- theta-Al₂O₃, Mg-Mg pair (Mg_Al–Mg_Al), charge 0, spin 1, on the Al site with 6 O at a mean 1.93 Å and the Al site with 6 O at a mean 1.93 Å, about Ci symmetry, nucleus: O with 2 Al at 1.71 to 1.73 Å and 1 Mg at 1.96 Å, 2.85 Å from the atom with the most spin, mean of 2 alike: PBEsol on HSE06 geometries a_iso(¹⁷O) -1.81 MHz, electron–nuclear dipolar coupling constant T for ¹⁷O (A∥ = A_iso + 2T) -4.35 MHz, C_Q(¹⁷O) 2.04 MHz, atomic spin population (Voronoi partitioning) 0.060 electrons